First-principles data

DFT (LDA) run on CaIrGa3 (I4mm, No. 107) finished: electronic density of states near the Fermi level (within about 0.2 eV) = 0.481 states/eV per atom
DFT-r2SCAN run on (100) CaRhGa3 surface (I4mm, No. 107), 10.5 Å thin film finished: electronic density of states near the Fermi level (within about 0.2 eV) = 0.475 states/eV per atom
DFT (LDA) run on (001) MgRh4Se8 surface (F-43m, No. 216), 5.2 Å thin film finished: electronic density of states near the Fermi level (within about 0.2 eV) = 0.748 states/eV per atom
rMS-RPBEl run on TaNbMo2 (P4/mmm), (110) surface, 6.8 Å film finished: electronic density of states near the Fermi level (within about 0.2 eV) = 1.120 states/eV per atom
optB88-vdW run on Ti2MoNi (P4/mmm, No. 123) finished: electronic density of states near the Fermi level (within about 0.2 eV) = 0.930 states/eV per atom
DFT-r2SCAN run on (100) Zr3CoBi surface (P21/m, No. 11), 13.5 Å thin film finished: electronic density of states near the Fermi level (within about 0.2 eV) = 0.884 states/eV per atom
DFT (LDA) run on (110) Sc3CoIn2 surface (P4/mmm, No. 123), 9.0 Å thin film finished: electronic density of states near the Fermi level (within about 0.2 eV) = 0.931 states/eV per atom, maximum spin magnetic moment on a single atom = 0.001 μB
DFT-r2SCAN run on SnSb3 (R-3m), (10-11) surface, 12.3 Å film (remark: doubtful) finished: electronic density of states near the Fermi level (within about 0.2 eV) = 0.327 states/eV per atom